DFT results

Formula  Theory  Remark  Energy splitting to the next level [meV]
GaP:Mg ([Mg] = 2×10¹⁶ cm⁻³, ε = +0.44%)  VASP (r2SCAN)  the next with an even envelope  25.4
P-doped SiC (3×10¹³ cm⁻³) under +0.6% strain  VASP (PBEsol)  the next with an even envelope  32.2
C-doped InP (4×10¹³ cm⁻³) under +0.6% strain  VASP (PBEsol)  the next with an even envelope  24.1
Ge-doped GaAs (1×10¹³ cm⁻³) under +0.4% strain  effective-mass theory with HSE06 parameters and dopant level  the next with an even envelope  17.2
InP:Cd ([Cd] = 2×10¹⁶ cm⁻³, ε = +0.6%)  VASP (r2SCAN)  the next with an even envelope  28.2
Mg-doped InP (2.3×10¹³ cm⁻³) under +0.6% strain  effective-mass theory with HSE06 parameters and dopant level  the next with an even envelope  23.1
Si doped with 7.5×10¹⁴ cm⁻³ Sb under −0.1% strain  VASP (r2SCAN)  the next with an even envelope  6.32
Al-doped Si (1×10¹⁵ cm⁻³) at +0.35% strain  VASP (PBEsol)  the next with an even envelope  23.6